Calculated properties

Within r²SCAN+SOC, a Si substitutional on Ga (Si_Ga) in NbPt9Ga2 [No. 123] (1 of 4 replaced) (remark: doubtful: it includes the strain energy of another functional's geometry) is found to have a substitution energy of 0.3 eV.

Within SG4, Zr4C2SbS [P-6m2] is found to have a density of states N(E) averaged over approximately EF ± 0.2 eV of 0.364 states/eV per atom.

Within rMS-RPBEl, neutral interstitial Ag (Ag_i) in Ag4Zn2Al [No. 65] (periodic cell with 28 atoms) (remark: doubtful: the cells may differ in a second way, such as a distortion that only some of them made, so their differences needn't come from the stated change) is found to have a density of states N(E) averaged over approximately EF ± 0.4 eV of 0.253 states/eV per atom.

Within rVV10, a Sb substitutional on Te (Sb_Te) (site 2 of 5) in WMo3Se3Te5 [No. 1] (1 of 10 replaced) (remark: doubtful: it relaxed to a cell whose proportions differ from the given one's by over 8%) is found to have a substitution energy of 1.0 eV.

The (110) surface of TaCo8 [I4/mmm] (10.6 Å film) was studied in r²SCAN+rVV10, where its E_surf equals 2.7 J/m².

The neutral La vacancy (V_La) in a sheet of LaH2Cl (periodic cell with 72 atoms) was studied in DFT (r2SCAN), where its net magnetic moment of the simulation cell (spin only) equals 1 μB and its largest on-site spin moment equals 0.052 μB.

Neutral interstitial Sc (Sc_i) in ScGaO3 [No. 146] (periodic cell with 40 atoms) was studied in hybrid DFT (HSE06), where its theoretical max. energy gap near EF equals 2.702 eV and its theoretical E_gap (HOMO-LUMO) equals 0.000 eV.

Within DFT (r2SCAN), Ti4N2PSb [No. 187] is found to have an a-axis lattice constant of 3.201 Å and a lattice parameter c of 12.00 Å.

Within r²SCAN+SOC, the neutral C vacancy (V_C) (next to 3 Mo and 3 Nb) in TaNbMo2C2 [No. 156] (periodic cell with 24 atoms) is found to have a density of states N(E) averaged over approximately EF ± 0.4 eV of 0.507 states/eV per atom.

Within hybrid DFT (HSE06), the (010) face of Al5As2Sb3 [No. 8] (thickness t = 6.3 Å) is found to have an ionization potential (IP) of 5.5 eV.

Within hybrid DFT (HSE06), the (110) face of CaScZnGa [No. 216] (thickness t = 7.3 Å) is found to have a workfunction of 3.6 eV.

Within r²SCAN+SOC, Pd7SnGe2 [I4/mmm] is found to have a density of states N(E) averaged over approximately EF ± 0.2 eV of 0.350 states/eV per atom.

Within hybrid DFT (HSE06), the (100) face of Cd2SnGeP4 [No. 82] (thickness t = 14.5 Å) is found to have an ionization potential (IP) of 5.2 eV.

Within SevenNet-0 (machine-learned potential), Sr4CaAl9 [R-3m] is found to have a c44 of 12.46 GPa and a Poisson's ratio νH in the Hill approximation of 0.352.

YSc2Al2N5 [No. 12] was studied in hybrid DFT (HSE06), where its theoretical band gap Eg equals 1.9 eV.

Within SevenNet-l3i5 (machine-learned potential), the (001) face of gallium(I) tetrachloroaluminate [No. 14] (thickness t = 4.7 Å) is found to have an E_surf of 0.0 J/m².